Simulation summary

DFT (PBEsol) run on ReVSi₄ in C2/m, monoclinic (remark: doubtful: it includes the strain energy of another functional's geometry) finished: E_form = -0.54 eV atom⁻¹